Computed values

| compound | method | remark | log10 of the forward rate constant in s⁻¹ at 200 °C | log10 of the forward rate constant in s⁻¹ at 300 °C | log10 of the forward rate constant in s⁻¹ at 400 °C | log10 of the site-normalized backward rate constant in s⁻¹ at unit coverages, 300 °C |
|---|---|---|---|---|---|---|
| W((CH3)3CN)(N(CH3)2)* → W(N(CH3)2)* + (CH3)3CN* on the W(110) surface | harmonic transition-state theory on rev-vdW-DF2 | this method missed its lab check on barriers; an earlier saddle may be higher; the saddle is mainly another motion than the bond's breaking | 6.5 | 7.6 | 8.3 | 8.4 |